First-principles data

crystal & system & method & remark & result \\
\hline
Cu (111), bare & reaction Ru(EtCp)(dmpd) → C14H19Ru* + H* (by C-H scission; Ru(EtCp)(dmpd) = (2,4-dimethylpentadienyl)(ethylcyclopentadienyl)ruthenium) at a full inhibitor layer of butanethiol (bound by BuSH → C4H9S* + ½ H2; 6.1 per nm²), less one molecule per cell,, 1.48 nm² cell & r2SCAN+rVV10 & not checked against measurements; an unconfirmed saddle & TS energy relative to separated reactants 2.65 eV; reaction barrier from the adsorbed state 3.29 eV; increase in TS energy caused by the inhibitor, relative to the uninhibited surface, each at its best site 2.73 eV \\
Ru (0001), bare & reaction Co(CO)3(NO) → Co(CO)3(NO)* (between the inhibitors) at a full inhibitor layer of (dimethylamino)trimethylsilane (bound by SiMe3(NMe2) → SiC5H14N* + ½ H2; 1.9 per nm²), 1.57 nm² cell & r2SCAN+rVV10 & not checked against measurements; the inhibitors move aside, over an unknown barrier; the top may be a constrained point on the way into the layer & TS energy relative to separated reactants 0.25 eV; reaction barrier from the adsorbed state 0.66 eV \\
bare TiN(100) & reaction MoO2Cl2 → MoO2Cl* + Cl* at a full inhibitor layer of iodoethane (bound by EtI → C2H5* + I*; 1.7 per nm²), 1.78 nm² cell & rev-vdW-DF2//r2SCAN+rVV10 & not checked against measurements & TS energy relative to separated reactants -2.64 eV; reaction barrier from the adsorbed state 0.49 eV; increase in TS energy caused by the inhibitor, relative to the uninhibited surface, each at its best site 0.61 eV; ΔE$_{r}$ for forming the adsorbed products from the non-interacting reactants -2.88 eV \\
W (110), bare & reaction Mo(cht)(CO)3 → C10H7MoO3* + H* (by C-H scission; Mo(cht)(CO)3 = tricarbonyl(cycloheptatriene)molybdenum) at a full inhibitor layer of butylphosphonic acid (bound by BuPO3H2 → PC4H10O3* + ½ H2; 5.4 per nm²), 1.48 nm² cell & rev-vdW-DF2//r2SCAN+rVV10 & not checked against measurements; a surface atom is drawn up, over an unknown barrier; from a constrained structure, not a true saddle; the inhibitors move aside, over an unknown barrier & TS energy relative to separated reactants 9.41 eV; reaction barrier from the adsorbed state 9.97 eV; increase in TS energy caused by the inhibitor, relative to the uninhibited surface, each at its best site 14.66 eV \\